{"formula": "Nb3V3O13", "sg": "Cm", "xc": "DFT-r2SCAN", "calculated VBM–CBM gap [eV]": 0.46}
{"formula": "Ca2CoO4", "sg": "Cmce", "xc": "r2SCAN+U", "remark": "the magnetic order is undecided", "largest local moment [μB]": 0.99, "saturation magnetic polarisation Js [T]": 0.15, "ferromagnetic stabilization energy relative to the lowest competing magnetic order [meV per magnetic atom]": 0.0}
{"formula": "K4Zr3Sn2S10", "sg": "C2", "xc": "DFT-HSE06", "calculated min. direct gap [eV]": 1.34}
{"formula": "Lu2HgS2F4", "sg": "P-3m1", "xc": "DFT-HSE06", "calculated min. direct gap [eV]": 3.13}